Calculated properties

Q: What does DFT (r2SCAN) give for tetragonal Al₃Au₄Mg in I4/mmm?
A: The Au quadrupolar coupling constant CQ (absolute value) is 29.6 MHz and the highest Au NQR frequency is 16.7 MHz.